{"formula": "OH-terminated m-HfO2(001) (7.6 bridging OH nm⁻²)", "case": "Cl atom (in Cl5Si2; bonded to Si, and to Hf of the surface; accepting an H bond from O) of the adsorbed product of the step O-H* + Si2Cl6 → O-Si(SiCl3)Cl2* + HCl (SiCl3 = trichlorosilyl), coverage = 0.95/nm2", "xc": "PBEsol ΔSCF on r2SCAN+rVV10 geometries", "remark": "its lab check passed, but had no case like this; the product may have lower forms", "Cl 2p3/2 binding energy (referenced to the vacuum level of the adsorbate-free surface, calibrated to one measured line) [eV]": 203.93}